| formula | symmetry | system | functional | remark | result |
|---|---|---|---|---|---|
| rutile TiO2 | - | chromium atom occupying a titanium lattice site (Cr_Ti), N↑ − N↓ equivalent to 2 μB at q = 0 and 3 μB at q = -1 | DD-r2SCAN + one-dimensional multiphonon theory with HSE06 coupling | depends on the cell's size; depends on where the coupling is taken; such values missed their lab check badly, and real capture can be far faster | direct multiphonon-emission cross section for conduction-band electron capture at 300 K, q = 0 5.2e-20 cm² |
| AlN | - | antimony atom occupying a nitrogen lattice site (Sb_N), N↑ − N↓ equivalent to 2 μB at q = +2 and 1 μB at q = +1 | r2SCAN + one-dimensional multiphonon theory with HSE06 coupling | the spin is unsure; from an extrapolated curve; other routes probably dominate; such values missed their lab check badly, and real capture can be far faster | hole trapping cross-section at 300 K, direct multiphonon mechanism, trap charge +1 before capture 2e-21 cm² |
| antiferrodistortive SrTiO3 | - | palladium atom occupying a titanium lattice site (Pd_Ti), N↑ − N↓ equivalent to 1 μB at q = -1 and 2 μB at q = -2 | HISS + one-dimensional multiphonon theory with HSE06 coupling | the carrier changes its orbital on the way; depends on the cell's size; may include a distortion of the host itself; such values missed their lab check badly, and real capture can be far faster | direct multiphonon-emission cross section for conduction-band electron capture at 300 K, q = -1 4.4e-16 cm² |
| monoclinic HfO2 | P21/c | Al on Hf's site next to Al on Hf's site, net spin 1 μB at charge +1 and 0 μB at charge 0 | HSE06 + one-dimensional multiphonon theory | the same atoms are lower as another defect; the host also self-traps holes; from an extrapolated curve; near or past the s-wave limit, so it only shows fast capture; such values missed their lab check badly, and real capture can be far faster | hole trapping cross-section at 300 K, direct multiphonon mechanism, trap charge 0 before capture 5.1e-15 cm²; hole trapping cross-section at 150 K, direct multiphonon mechanism, trap charge 0 before capture 5.9e-15 cm²; C_p (300 K, direct multiphonon capture, defect charge q = 0 before capture) 3.3e-08 cm³/s; E_a of the hole-capture cross-section σ_p(T) around 300 K (initial charge state q = 0) -0.01 eV |
| GaN | - | defect pair of a nitrogen vacancy and a magnesium atom occupying a gallium lattice site (V_N–Mg_Ga), N↑ − N↓ equivalent to 0 μB at q = +2 and 1 μB at q = +1 | HSE06 + one-dimensional multiphonon theory | one charge is never the lowest (negative U); from an extrapolated curve; other routes probably dominate; such values missed their lab check badly, and real capture can be far faster | direct multiphonon-emission cross section for conduction-band electron capture at 300 K, q = +2 3.3e-18 cm²; direct multiphonon-emission cross section for conduction-band electron capture at 150 K, q = +2 1.5e-19 cm²; direct multiphonon-emission cross section for conduction-band electron capture at 450 K, q = +2 3.8e-17 cm²; electron capture coefficient C_n at 300 K by direct multiphonon capture, initial charge state +2 8.7e-11 cm³/s; local Arrhenius activation energy of the electron-capture cross-section σ_n at about 300 K, trap charge +2 before capture 0.15 eV |
| Si | - | defect pair of a substitutional antimony impurity and a substitutional bismuth impurity (Sb_Si–Bi_Si), N↑ − N↓ equivalent to 1 μB at q = +1 and 0 μB at q = 0 | HISS + one-dimensional multiphonon theory with HSE06 coupling | it has rearranged away from the named sites; the pair isn't bound at some charges; one vibration describes it poorly; from an extrapolated curve; near or past the s-wave limit, so it only shows fast capture; such values missed their lab check badly, and real capture can be far faster | direct multiphonon-emission cross section for conduction-band electron capture at 300 K, q = +1 3.1e-12 cm² |
| 4H-SiC | P63mc, hexagonal | defect pair of a silicon vacancy and a titanium atom occupying a silicon lattice site (V_Si–Ti_Si), hk configuration on the Si sublattice, M = 2 μB (q = 0) and 3 μB (q = -1), metastable geometry in the 0 charge state | DD-r2SCAN + one-dimensional multiphonon theory with HSE06 coupling | the same atoms are lower as another defect; may be a broken-symmetry spin state; the spin is unsure; the pair isn't bound at some charges; other routes probably dominate; such values missed their lab check badly, and real capture can be far faster | hole trapping cross-section at 300 K, direct multiphonon mechanism, trap charge -1 before capture 2.6e-19 cm² |
| beta-Ga2O3 | - | defect pair of an oxygen vacancy and a titanium atom occupying a gallium lattice site (V_O–Ti_Ga), CN(Ga site) = 6 O at 2.00 Å on average, CN(O site) = 3 Ga at 1.87 Å on average, total moment 1 μ_B in the +2 charge state and 0 μ_B in the +1 charge state, using the metastable structure of the +2 charge state | HISS + one-dimensional multiphonon theory with HSE06 coupling | one charge is never the lowest (negative U); the pair isn't bound at some charges; other routes probably dominate; such values missed their lab check badly, and real capture can be far faster | direct multiphonon-emission cross section for conduction-band electron capture at 300 K, q = +2 5.9e-17 cm² |
| cubic Y2O3 | Ia-3, cubic | aluminum atom occupying an yttrium lattice site (Al_Y), Y site with O coordination number 6 and average bond distance 2.28 Å, supercell moment 2 μB for charge +2, 1 μB for charge +1 | HISS + one-dimensional multiphonon theory with HSE06 coupling | the host also self-traps holes; such values missed their lab check badly, and real capture can be far faster | hole trapping cross-section at 300 K, direct multiphonon mechanism, trap charge +1 before capture 4.3e-19 cm² |
| GaAs | - | titanium interstitial (Ti_i), N↑ − N↓ equivalent to 2 μB at q = +2 and 3 μB at q = +1 | DD-r2SCAN + one-dimensional multiphonon theory with HSE06 coupling | from an extrapolated curve; other routes probably dominate; depends on where the coupling is taken; such values missed their lab check badly, and real capture can be far faster | hole trapping cross-section at 300 K, direct multiphonon mechanism, trap charge +1 before capture 7.6e-22 cm² |
| HfZrO4 | Pc, monoclinic | carbon atom occupying an oxygen lattice site (C_O), 2Hf+2Zr-coordinated O site (mean 2.19 Å), net spin polarization 1 μB in the -1 charge state and 0 μB in the -2 charge state | HSE06 + one-dimensional multiphonon theory | one charge is never the lowest (negative U); the host also self-traps holes; from an extrapolated curve; other routes probably dominate; such values missed their lab check badly, and real capture can be far faster | hole trapping cross-section at 300 K, direct multiphonon mechanism, trap charge -2 before capture 3.3e-23 cm²; hole trapping cross-section at 150 K, direct multiphonon mechanism, trap charge -2 before capture 3e-24 cm²; hole trapping cross-section at 450 K, direct multiphonon mechanism, trap charge -2 before capture 5.2e-22 cm²; C_p (300 K, direct multiphonon capture, defect charge q = -2 before capture) 2.5e-16 cm³/s; E_a of the hole-capture cross-section σ_p(T) around 300 K (initial charge state q = -2) 0.15 eV |
| corundum (Al2O3) | - | carbon atom occupying an aluminum lattice site (C_Al), N↑ − N↓ equivalent to 1 μB at q = -2 and 2 μB at q = -3 | HISS + one-dimensional multiphonon theory with HSE06 coupling | one charge is never the lowest (negative U); the spin is unsure; such values missed their lab check badly, and real capture can be far faster | direct multiphonon-emission cross section for conduction-band electron capture at 300 K, q = -2 5.4e-20 cm² |
| InP | - | silver atom occupying an indium lattice site (Ag_In), N↑ − N↓ equivalent to 2 μB at q = 0 and 1 μB at q = -1 | HISS + one-dimensional multiphonon theory with HSE06 coupling | from an extrapolated curve; other routes probably dominate; such values missed their lab check badly, and real capture can be far faster | hole trapping cross-section at 300 K, direct multiphonon mechanism, trap charge -1 before capture 3e-15 cm² |
| cubic Sc2O3 | Ia-3, cubic | aluminum atom occupying a scandium lattice site (Al_Sc), Sc site, CN = 6 (O), d_avg = 2.12 Å, M = 1 μB (q = +1), 0 μB (q = 0), metastable at q = 0 | DD-r2SCAN + one-dimensional multiphonon theory with HSE06 coupling | from an extrapolated curve; near or past the s-wave limit, so it only shows fast capture; such values missed their lab check badly, and real capture can be far faster | hole trapping cross-section at 300 K, direct multiphonon mechanism, trap charge 0 before capture 1.4e-14 cm² |
| zinc-blende GaP | F-43m | Ti on Ga's site, net spin 0 μB at charge +1 and 1 μB at charge 0 | r2SCAN + one-dimensional multiphonon theory with HSE06 coupling | other routes probably dominate; depends on where the coupling is taken; such values missed their lab check badly, and real capture can be far faster | hole trapping cross-section at 300 K, direct multiphonon mechanism, trap charge 0 before capture 6.8e-23 cm² |
| β-Si3N4 | P63/m, hexagonal | defect pair of silicon on the nitrogen site and a magnesium atom occupying a silicon lattice site (Si_N–Mg_Si), N site, CN = 3 (Si), d_avg = 1.73 Å, M = 1 μB (q = +2), 0 μB (q = +1), metastable at q = +2 | HSE06 + one-dimensional multiphonon theory | depends on where the coupling is taken; such values missed their lab check badly, and real capture can be far faster | hole trapping cross-section at 300 K, direct multiphonon mechanism, trap charge +1 before capture 3e-19 cm²; hole trapping cross-section at 150 K, direct multiphonon mechanism, trap charge +1 before capture 2e-20 cm²; hole trapping cross-section at 450 K, direct multiphonon mechanism, trap charge +1 before capture 1.1e-18 cm²; C_p (300 K, direct multiphonon capture, defect charge q = +1 before capture) 3.5e-12 cm³/s; E_a of the hole-capture cross-section σ_p(T) around 300 K (initial charge state q = +1) 0.09 eV |
| GaSb | - | antimony vacancy (V_Sb), N↑ − N↓ equivalent to 0 μB at q = +1 and 1 μB at q = 0 | DD-r2SCAN + one-dimensional multiphonon theory with HSE06 coupling | one charge is never the lowest (negative U); the carrier changes its orbital on the way; one vibration describes it poorly; from an extrapolated curve; other routes probably dominate; such values missed their lab check badly, and real capture can be far faster | direct multiphonon-emission cross section for conduction-band electron capture at 300 K, q = +1 4.9e-15 cm² |
| rutile SnO2 | P42/mnm, tetragonal | cadmium atom occupying a tin lattice site (Cd_Sn), N↑ − N↓ equivalent to 2 μB at q = 0 and 1 μB at q = -1 | HSE06 + one-dimensional multiphonon theory | the carrier changes its orbital on the way; other routes probably dominate; depends on where the coupling is taken; such values missed their lab check badly, and real capture can be far faster | hole trapping cross-section at 300 K, direct multiphonon mechanism, trap charge -1 before capture 7.5e-19 cm²; hole trapping cross-section at 150 K, direct multiphonon mechanism, trap charge -1 before capture 1e-18 cm²; hole trapping cross-section at 450 K, direct multiphonon mechanism, trap charge -1 before capture 7.1e-19 cm²; C_p (300 K, direct multiphonon capture, defect charge q = -1 before capture) 7.5e-12 cm³/s; E_a of the hole-capture cross-section σ_p(T) around 300 K (initial charge state q = -1) -0.01 eV |
| bixbyite In2O3 | Ia-3 | Mn on In's site, on the In site with 6 O neighbours at a mean 2.19 Å, net spin 3 μB at charge +1 and 4 μB at charge 0, in a metastable form at charge +1 | HISS + one-dimensional multiphonon theory with HSE06 coupling | from an extrapolated curve; other routes probably dominate; depends on where the coupling is taken; such values missed their lab check badly, and real capture can be far faster | direct multiphonon-emission cross section for conduction-band electron capture at 300 K, q = +1 1.3e-17 cm² |
| ZnO | - | bismuth atom occupying a zinc lattice site (Bi_Zn), N↑ − N↓ equivalent to 1 μB at q = +2 and 0 μB at q = +1 | DD-r2SCAN + one-dimensional multiphonon theory with HSE06 coupling | from an extrapolated curve; other routes probably dominate; such values missed their lab check badly, and real capture can be far faster | direct multiphonon-emission cross section for conduction-band electron capture at 300 K, q = +2 6.4e-22 cm² |
| cubic BAs | - | hydrogen interstitial (H_i), overall spin moment 1 μB when the defect charge is 0, 0 μB when it is -1, metastable arrangement when it is -1 | DD-r2SCAN + one-dimensional multiphonon theory with HSE06 coupling | such values missed their lab check badly, and real capture can be far faster | direct multiphonon-emission cross section for conduction-band electron capture at 300 K, q = 0 3.7e-16 cm² |
| A-type La2O3 | - | carbon atom occupying an oxygen lattice site (C_O), N↑ − N↓ equivalent to 2 μB at q = +2 and 1 μB at q = +1 | HISS + one-dimensional multiphonon theory with HSE06 coupling | one charge is never the lowest (negative U); other routes probably dominate; such values missed their lab check badly, and real capture can be far faster | direct multiphonon-emission cross section for conduction-band electron capture at 300 K, q = +2 1.7e-17 cm² |
| MgO | - | silver atom occupying a magnesium lattice site (Ag_Mg), N↑ − N↓ equivalent to 2 μB at q = +1 and 1 μB at q = 0 | DD-r2SCAN + one-dimensional multiphonon theory with HSE06 coupling | other routes probably dominate; depends on where the coupling is taken; such values missed their lab check badly, and real capture can be far faster | hole trapping cross-section at 300 K, direct multiphonon mechanism, trap charge 0 before capture 2.2e-22 cm² |
| 2H-WS2 | P63/mmc | interstitial H, net spin 0 μB at charge +1 and 1 μB at charge 0, in a metastable form at charge +1 | HSE06 + one-dimensional multiphonon theory | one vibration describes it poorly; such values missed their lab check badly, and real capture can be far faster | hole trapping cross-section at 300 K, direct multiphonon mechanism, trap charge 0 before capture 1.2e-15 cm²; hole trapping cross-section at 150 K, direct multiphonon mechanism, trap charge 0 before capture 1.3e-15 cm²; hole trapping cross-section at 450 K, direct multiphonon mechanism, trap charge 0 before capture 1.4e-15 cm²; C_p (300 K, direct multiphonon capture, defect charge q = 0 before capture) 1.8e-08 cm³/s; E_a of the hole-capture cross-section σ_p(T) around 300 K (initial charge state q = 0) 0.00 eV |